{"formula": "Ni3Ge2", "sg": "R-3m", "xc": "r²SCAN, harmonic", "root-mean-square displacement of Ge along one axis at 298 K by r2SCAN [Å]": 0.0732}
{"formula": "LaIrGe3", "sg": "I4mm", "xc": "r²SCAN, harmonic", "root-mean-square displacement of Ge along one axis at 298 K by r2SCAN [Å]": 0.0831}